Calculated properties

According to ωB97M-V/SMD//B3LYP-D4, the aqueous cleavage of the Si-O bond of Si(OH)₃-OB(OH)₂ (a cluster model of borosilicate glass) by HF with H₃PO₄ (microsolvated by 3 additional H2O, c(preassociated etchant) = 1 mol/L, associative path) (remark: this method missed its lab check; the change with temperature is unreliable) has a Gibbs energy barrier at 80 °C (largest rise from the reactants or any minimum reached first) of 75.6 kJ/mol, a log10 of the Eyring rate per bond in s⁻¹ (80 °C, 1 mol/L of preassociated etchant) of 1.7, a Gibbs energy barrier at 160 °C (largest rise from the reactants or any minimum reached first) of 92.7 kJ/mol and a log10 of the Eyring rate per bond in s⁻¹ (160 °C, 1 mol/L of preassociated etchant) of 1.8.
According to ωB97M-V/SMD//B3LYP-D4, the aqueous reaction in which H₂O₂ combined with NH₃ oxidizes the silicon–silicon bond of Si(SiH₃)₂F-SiH₃ (a molecular model of silicon) (3 extra waters included explicitly, relative to the preassociated etchant at 1 M, multistep oxidation path) (remark: this method missed its lab check; the change with temperature is unreliable) has a Gibbs energy barrier at 80 °C (largest rise from the reactants or any minimum reached first) of 44.1 kJ/mol and a log10 of the Eyring rate per bond in s⁻¹ (80 °C, 1 mol/L of preassociated etchant) of 6.3.
At the ωB97M-V/SMD//B3LYP-D4 level, the aqueous cleavage of the Si-Cl bond of Si(SiH3)3-Cl (a cluster model of silicon after a halogen's etch) by acid hydrolysis with H3O⁺ (1 further explicit water, etchant at 1 mol/L, direct path with no adduct) (remark: this method missed its lab check; the change with temperature is unreliable; rough, as its top isn't a saddle; with so few waters the barrier may be far off) shows a Gibbs energy barrier at 80 °C (largest rise from the reactants or any minimum reached first) of 124.4 kJ/mol, a log10 of the Eyring rate per bond in s⁻¹ (80 °C, 1 mol/L of etchant) of -5.5, a Gibbs energy barrier at 160 °C (largest rise from the reactants or any minimum reached first) of 136.6 kJ/mol and a log10 of the Eyring rate per bond in s⁻¹ (160 °C, 1 mol/L of etchant) of -3.5.
At the ωB97M-V/SMD//B3LYP-D4 level, the aqueous cleavage of the Ge-Si bond of Ge(OH)-Si at a corner of a ten-atom cage cut from silicon and capped with H, as on a (111) face, with Si elsewhere (a cluster model of SiGe) by HF (microsolvated by 3 additional H2O, c(etchant) = 1 mol/L, direct path without an adduct) (remark: this method missed its lab check; the change with temperature is unreliable; ωB97M-V's barriers for Ge and SiGe are far above those from measured etch rates) shows a Gibbs energy barrier at 80 °C (largest rise from the reactants or any minimum reached first) of 162.1 kJ/mol and a log10 of the Eyring rate per bond in s⁻¹ (80 °C, 1 mol/L of etchant) of -11.1.
According to ωB97M-V/SMD//B3LYP-D4, the attack of OH⁻(aq) that breaks the Hf–O bond of Hf(OSiH₃)₂(OH)-OSiH₃ (a cluster representing hafnium silicate) (hydrolysis reaction, 3 additional explicit waters, etchant concentration 1 mol/L) (remark: this method missed its lab check; the change with temperature is unreliable; the metal has fewer neighbors than in many solids, so may react far more easily than its film; the metal may hold too few waters; ωB97M-V's barriers on metals are below measured ones; forms with a further bridge, which can be much lower, were left out) has a Gibbs energy barrier at 80 °C (largest rise from the reactants or any minimum reached first) of 61.8 kJ/mol and a log10 of the Eyring rate per bond in s⁻¹ (80 °C, 1 mol/L of etchant) of 3.7.
According to ωB97M-V/SMD//B3LYP-D4, the reaction of HF with Ga(OH)₂(H₂O)–AsH₂ (model compound for GaAs) that cleaves the Ga–As linkage in aqueous solution (1 additional explicit water molecule(s), 1 M etchant, pathway starting with coordination of the new group to the metal) (remark: this method missed its lab check; the change with temperature is unreliable; the metal has fewer neighbors than in many solids, so may react far more easily than its film; the metal may hold too few waters; ωB97M-V's barriers on metals are below measured ones) has a Gibbs energy barrier at 80 °C (largest rise from the reactants or any minimum reached first) of 76.2 kJ/mol and a log10 of the Eyring rate per bond in s⁻¹ (80 °C, 1 mol/L of etchant) of 1.6.
According to ωB97M-V/SMD//B3LYP-D4, the aqueous-phase reaction of H₃PO₄, aided by H₃O⁺, with the silicon nitride model compound Si(NHSiH₃)F₂-NHSiH₃ to break the Si–N bond (microsolvated by 3 additional H2O, c(preassociated etchant) = 1 mol/L, associative path) (remark: this method missed its lab check; the change with temperature is unreliable; ωB97M-V's Si-N barriers are far below those from measured etch rates) has a Gibbs energy barrier at 80 °C (largest rise from the reactants or any minimum reached first) of 61.2 kJ/mol, a log10 of the Eyring rate per bond in s⁻¹ (80 °C, 1 mol/L of preassociated etchant) of 3.8, a Gibbs energy barrier at 160 °C (largest rise from the reactants or any minimum reached first) of 76.5 kJ/mol and a log10 of the Eyring rate per bond in s⁻¹ (160 °C, 1 mol/L of preassociated etchant) of 3.7.
According to ωB97M-V/SMD//B3LYP-D4, the aqueous cleavage of the Si-N bond of SiCl(OH)2-NHSiH3 (a cluster model of nitride with leftover Cl) by HF with H3PO4 (microsolvated by 3 additional H2O, c(preassociated etchant) = 1 mol/L, associative path) (remark: this method missed its lab check; the change with temperature is unreliable; ωB97M-V's Si-N barriers are far below those from measured etch rates) has a Gibbs energy barrier at 80 °C (largest rise from the reactants or any minimum reached first) of 58.7 kJ/mol, a log10 of the Eyring rate per bond in s⁻¹ (80 °C, 1 mol/L of preassociated etchant) of 4.2, a Gibbs energy barrier at 160 °C (largest rise from the reactants or any minimum reached first) of 75.0 kJ/mol and a log10 of the Eyring rate per bond in s⁻¹ (160 °C, 1 mol/L of preassociated etchant) of 3.9.
According to ωB97M-V/SMD//B3LYP-D4, OH⁻-mediated Si–N bond breaking in the Si(NH₂)₂F-NHSiH₃ cluster model of silicon nitride in water (6 additional explicit H₂O, etchant at 1 mol L⁻¹, associative reaction path) (remark: this method missed its lab check; the change with temperature is unreliable; ωB97M-V's Si-N barriers are far below those from measured etch rates) has a Gibbs energy barrier at 80 °C (largest rise from the reactants or any minimum reached first) of 55.5 kJ/mol and a log10 of the Eyring rate per bond in s⁻¹ (80 °C, 1 mol/L of etchant) of 4.7.
According to ωB97M-V/SMD//B3LYP-D4, the reaction of the OH⁻ anion with Ti(OH)F₂–OTi(OH)₃ (model compound for TiO₂) that cleaves the Ti–O linkage in water (hydrolysis reaction, 3 additional explicit waters, etchant concentration 1 mol/L) (remark: this method missed its lab check; the change with temperature is unreliable; the metal has fewer neighbors than in many solids, so may react far more easily than its film; the metal may hold too few waters; ωB97M-V's barriers on metals are below measured ones; forms with a further bridge, which can be much lower, were left out) has a Gibbs energy barrier at 80 °C (largest rise from the reactants or any minimum reached first) of 38.2 kJ/mol and a log10 of the Eyring rate per bond in s⁻¹ (80 °C, 1 mol/L of etchant) of 7.2.
According to ωB97M-V/SMD//B3LYP-D4, the aqueous cleavage of the Si-Si bond of SiF-Si at a corner of a ten-atom cage cut from silicon and capped with H, as on a (111) face (a cluster model of silicon) by water (helped by H3PO4) (3 additional explicit H₂O, etchant at 1 mol L⁻¹, associative reaction path) (remark: this method missed its lab check; the change with temperature is unreliable) has a Gibbs energy barrier at 80 °C (largest rise from the reactants or any minimum reached first) of 118.7 kJ/mol, a log10 of the Eyring rate per bond in s⁻¹ (80 °C, 1 mol/L of etchant) of -4.7, a Gibbs energy barrier at 160 °C (largest rise from the reactants or any minimum reached first) of 135.9 kJ/mol and a log10 of the Eyring rate per bond in s⁻¹ (160 °C, 1 mol/L of etchant) of -3.4.
According to ωB97M-V/SMD//B3LYP-D4, the Si–Si bond-breaking reaction between water and SiF₃-Si(SiH₃)(GeH₃)₂ (a cluster representing SiGe) under aqueous conditions (3 additional explicit water molecules, pure water, associative mechanism) (remark: this method missed its lab check; the change with temperature is unreliable) has a Gibbs energy barrier at 80 °C (largest rise from the reactants or any minimum reached first) of 82.3 kJ/mol, a log10 of the Eyring rate per bond in s⁻¹ (80 °C, in pure water) of 0.7, a Gibbs energy barrier at 160 °C (largest rise from the reactants or any minimum reached first) of 95.7 kJ/mol and a log10 of the Eyring rate per bond in s⁻¹ (160 °C, in pure water) of 1.4.
According to ωB97M-V/SMD//B3LYP-D4, the aqueous cleavage of the Ge-Si bond of GeH2F-SiH3 (a cluster model of SiGe) by HF2⁻ (3 further explicit waters, etchant at 1 mol/L, associative path) (remark: this method missed its lab check; the change with temperature is unreliable; rough, as its top isn't a saddle; ωB97M-V's barriers for Ge and SiGe are far above those from measured etch rates) has a Gibbs energy barrier at 80 °C (largest rise from the reactants or any minimum reached first) of 159.1 kJ/mol and a log10 of the Eyring rate per bond in s⁻¹ (80 °C, 1 mol/L of etchant) of -10.7.
According to ωB97M-V/SMD//B3LYP-D4, Si-N bond breaking by aqueous NH₄⁺/HF₂⁻ etchant in the Si nitride model cluster Si(NHSiH₃)(NH₂)₂-NHSiH₃ (microsolvated by 3 additional H2O, c(preassociated etchant) = 1 mol/L, associative path) (remark: this method missed its lab check; the change with temperature is unreliable; probably overstates the barrier, as another protonated group would leave first; ωB97M-V's Si-N barriers are far below those from measured etch rates) has a Gibbs energy barrier at 80 °C (largest rise from the reactants or any minimum reached first) of 46.1 kJ/mol and a log10 of the Eyring rate per bond in s⁻¹ (80 °C, 1 mol/L of preassociated etchant) of 6.0.
According to ωB97M-V/SMD//B3LYP-D4, F⁻-induced rupture of the Si-O linkage in the Si(CH₂NH₂)(OH)₂-OSiH₃ cluster (a model of a low-k film or a silane monolayer) in aqueous solution (3 additional explicit H₂O, etchant at 1 mol L⁻¹, associative reaction path) (remark: this method missed its lab check; the change with temperature is unreliable) has a Gibbs energy barrier at 80 °C (largest rise from the reactants or any minimum reached first) of 70.1 kJ/mol and a log10 of the Eyring rate per bond in s⁻¹ (80 °C, 1 mol/L of etchant) of 2.5.
At the ωB97M-V/SMD//B3LYP-D4 level, the aqueous cleavage of the Zr-O bond of Zr(OH)3-OZr(OH)3 (a cluster model of ZrO2) by F⁻ (1 further explicit water, etchant at 1 mol/L, a path on which the metal first binds the new group) (remark: this method missed its lab check; the change with temperature is unreliable; the metal has fewer neighbors than in many solids, so may react far more easily than its film; the metal may hold too few waters; with so few waters the barrier may be far off; ωB97M-V's barriers on metals are below measured ones; forms with a further bridge, which can be much lower, were left out) shows a Gibbs energy barrier at 80 °C (largest rise from the reactants or any minimum reached first) of 63.1 kJ/mol and a log10 of the Eyring rate per bond in s⁻¹ (80 °C, 1 mol/L of etchant) of 3.5.